Calculated properties

HSE12 gives C<sub>7</sub>H<sub>6</sub>ClNO<sub>4</sub>S (space group P-1, #2) (-1.5% strain along [001], no Poisson relaxation) a calculated smallest direct gap of 4.002 eV.